Calculated properties

LaPtNiSn [R3m] by r2SCAN+rVV10 -> density of states within about 0.2 eV of the Fermi level 0.559 states/eV per atom, mean Fermi velocity 4.992 10⁵ m/s
TaTiNb4Si4 [P4/m], -0.5% biaxial strain in the (001) plane by GGA-PBEsol -> density of states within about 0.2 eV of the Fermi level 0.546 states/eV per atom, energy relative to the unstrained cell 0.907 meV/atom, mean in-plane stress, positive in tension -1.951 GPa
SrGe3Si [I4mm] by HSE -> density of states within about 0.2 eV of the Fermi level 0.304 states/eV per atom
Hf2ZrRuN4 [P4mm] by rVV10 -> density of states within about 0.2 eV of the Fermi level 0.385 states/eV per atom
Cd4SnSe5 [I4/mmm] by r²SCAN -> density of states within about 0.2 eV of the Fermi level 0.136 states/eV per atom
rock-salt scandium nitride [Fm-3m], +4.5% uniaxial strain along [111] by GGA-PBEsol -> density of states within about 0.2 eV of the Fermi level 0.033 states/eV per atom, energy relative to the unstrained cell 27.82 meV/atom, uniaxial stress, positive in tension 18.06 GPa
HfMnCuRh [F-43m], on the lattice of HfMnIrRh by HSE -> density of states within about 0.2 eV of the Fermi level 0.488 states/eV per atom, spin polarisation near the Fermi level 9.26 %, largest spin moment on one atom 4.415 μB
Ba2HfTaO6 [Fm-3m] by GGA-PBEsol -> density of states within about 0.2 eV of the Fermi level 0.193 states/eV per atom, shear modulus (Hill average) 96.57 GPa, Young's modulus (Hill average) 246.8 GPa, elastic constant C11 366.2 GPa, elastic constant C12 94.37 GPa, elastic constant C44 76.62 GPa
La3Zn2Ga [P4/mmm] by HSEsol -> density of states within about 0.2 eV of the Fermi level 0.883 states/eV per atom
Nb6IrSn [Pm-3] by r2SCAN+SOC -> density of states within about 0.2 eV of the Fermi level 1.000 states/eV per atom
LaZrCo2Ga2 [P-3m1] by GGA-PBEsol -> density of states within about 0.2 eV of the Fermi level 0.808 states/eV per atom, shear modulus (Hill average) 48.58 GPa, Young's modulus (Hill average) 125.9 GPa, elastic constant C11 194.4 GPa, elastic constant C12 92.50 GPa, elastic constant C13 55.07 GPa
NbPt2Cu [Pmmm] by DFT-LDA -> density of states within about 0.2 eV of the Fermi level 0.543 states/eV per atom, mean Fermi velocity 5.306 10⁵ m/s